Computed values

| Crystal | System | Theory | Proportion of Mn 4s character in the vertically ionised molecular orbital [%] | Proportion of I 5p character in the vertically ionised molecular orbital [%] | Hole-orbital weight outside the occupied free-atom shells (vertical ionization) [%] | Root-mean-square radius of the orbital emptied on vertical ionisation [Å] |
|---|---|---|---|---|---|---|
| gaseous MnI | name: manganese monoiodide | ωB97M-V//ωB97X-D3(BJ) | 63 | 23 | 11 | 2.1 |